DFT results

crystal & space group & case & theory & remark & net p spin on the atom (in its PAW sphere) [electrons] \\
\hline
wurtzite AlN & P63mc & Si on N's site, charge +1, spin 1, about Cs symmetry, nucleus: N with 4 Al at 1.88 to 1.91 Å, 3.25 Å from the atom with the most spin & DFT-HSE06 & - & 0.027 \\
β-silicon nitride & P6$_3$/m & H$_\text{i}$–Si$_\text{N}$ center, charge +1, spin 1/2, on the N site with 3 Si at a mean 1.74 Å, about Cs symmetry, nucleus: N with 3 Si at 1.75 to 1.77 Å, 2.57 Å from the atom with the most spin, mean of 2 alike & DFT-HSE06 & this charge is never the stable one & 0.081 \\
corundum (alumina) & - & point defect Cu$_\text{Al}$, charge +1, spin 1/2, about C1 symmetry, nucleus: O with 1 Cu at 1.86 Å and 3 Al at 1.90 to 2.05 Å, 1.86 Å from the atom with the most spin & DFT-HSE06 & - & -0.028 \\
cubic yttrium oxide & Ia$\bar{3}$ & point defect V$_\text{O}$, charge +1, spin 1/2, about C1 symmetry, nucleus: O with 4 Y at 2.17 to 2.35 Å, 6.23 Å from the atom with the most spin & DFT-HSE06 & - & 0.006 \\
low quartz (silica) & - & V$_\text{O}$–P$_\text{Si}$ center, charge 0, spin 1/2, about C1 symmetry, nucleus: O with 1 P at 1.60 Å and 1 Si at 1.63 Å, 3.13 Å from the atom with the most spin & DFT-HSE06 & - & 0.005 \\
MgO & Fm-3m & vacancy of Mg next to interstitial H, charge +1, spin 1, about Cs symmetry, nucleus: O with 5 Mg at 2.05 to 2.09 Å, 3.03 Å from the atom with the most spin, mean of 2 alike & DFT-HSE06 & HSE06, which gave the structure, may spread the hole too far & 0.102 \\
InGaZnO4 & P2/m & N on O's site next to a vacancy of Zn, Ga and Zn ordered in rows, charge -2, spin 1/2, on the O site with 2 Ga and 2 Zn at a mean 2.03 Å, about Cs symmetry, nucleus: O with 1 Zn at 2.13 Å and 3 In at 2.14 Å, 2.9 Å from the atom with the most spin & DFT-HSE06 & - & 0.012 \\
HZO & Pc & H$_\text{i}$–C$_\text{O}$ center, polar orthorhombic phase, Hf and Zr in alternate (001) planes, charge 0, spin 1/2, on the O site with 2 Hf and 1 Zr at a mean 2.11 Å, about C1 symmetry, nucleus: O with 2 Zr at 2.03 to 2.14 Å and 1 Hf at 2.18 Å, 2.76 Å from the atom with the most spin & DFT-HSE06 & this charge is never the stable one & 0.031 \\
c-indium oxide & - & V$_\text{In}$–Sn$_\text{In}$ center, charge -1, spin 1/2, on the In site with 6 O at a mean 2.18 Å and the In site with 6 O at a mean 2.19 Å, about C1 symmetry, nucleus: O with 3 In at 2.10 to 2.13 Å, 3.04 Å from the atom with the most spin & DFT-HSE06 & this charge is never the stable one & 0.035 \\
monoclinic hafnium oxide & - & O$_\text{i}$–O$_\text{i}$ center, charge -1, spin 1/2, about C1 symmetry, nucleus: O with 1 O at 2.01 Å and 3 Hf at 2.08 to 2.25 Å, 2.01 Å from the atom with the most spin & DFT-HSE06 & this charge is never the stable one & 0.358 \\
hafnon (hafnium silicate) & - & V$_\text{O}$–V$_\text{O}$ center, charge -1, spin 1/2, about C1 symmetry, nucleus: O with 1 Si at 1.70 Å and 2 Hf at 2.09 to 2.22 Å, 4.15 Å from the atom with the most spin & DFT-HSE06 & this charge is never the stable one & 0.006 \\
monoclinic zirconia & - & V$_\text{Zr}$–V$_\text{O}$ center, charge -3, spin 1/2, on the O site with 3 Zr at a mean 2.09 Å, about C1 symmetry, nucleus: O with 2 Zr at 1.94 to 1.95 Å, 3.66 Å from the atom with the most spin & DFT-HSE06 & - & 0.005 \\
β-gallium oxide & - & H$_\text{i}$–Mg$_\text{Ga}$ center, charge +1, spin 1/2, on the Ga site with 6 O at a mean 2.00 Å, about C1 symmetry, nucleus: O with 3 Ga at 1.85 to 1.93 Å, 2.77 Å from the atom with the most spin & DFT-HSE06 & - & 0.026 \\
gallium nitride & - & V$_\text{Ga}$–Al$_\text{Ga}$ center, charge -1, spin 1, about C1 symmetry, nucleus: N with 3 Ga at 1.92 to 1.93 Å, with the most spin, mean of 2 alike & DFT-HSE06 & - & 0.535 \\
zinc oxide & - & point defect Sn$_\text{Zn}$, charge +1, spin 1/2, about C3v symmetry, nucleus: O with 4 Zn at 1.97 to 2.02 Å, 3.17 Å from the atom with the most spin & DFT-HSE06 & probably depends on the cell's size & 0.006 \\
disilicon dinitride oxide & Cmc2$_1$ & H$_\text{i}$–N$_\text{O}$ center, charge -1, spin 1/2, about Cs symmetry, nucleus: O with 2 Si at 1.62 Å, 3.44 Å from the atom with the most spin & DFT-HSE06 & this charge is never the stable one & 0.016 \\
rutile germanium dioxide & P4$_2$/mnm & point defect Cu$_\text{Ge}$, charge -1, spin 1, about D2h symmetry, nucleus: O with 3 Ge at 1.89 Å, 4.35 Å from the atom with the most spin, mean of 2 alike & DFT-HSE06 & - & 0.011 \\
rutile TiO2 & P42/mnm & Cu on Ti's site, charge -2, spin 1/2, about C2h symmetry, nucleus: O with 2 Ti at 1.85 Å and 1 Cu at 2.09 Å, 2.09 Å from the atom with the most spin, mean of 2 alike & DFT-HSE06 & - & 0.008 \\